Simulation summary

## AlN, gold-for-aluminum substitution (Au<sub>Al</sub>)
r2SCAN results
distance from the Au atom to its nearest neighbour, N (charge +2): 2.06 Å
displacement of the Au atom from the lattice site (charge +2): 0.07 Å
distance from the Au atom to its nearest neighbour, N (charge +1): 2.12 Å
displacement of the Au atom from the lattice site (charge +1): 0.01 Å
distance from the Au atom to its nearest neighbour, N (charge 0): 2.12 Å
displacement of the Au atom from the lattice site (charge 0): 0.12 Å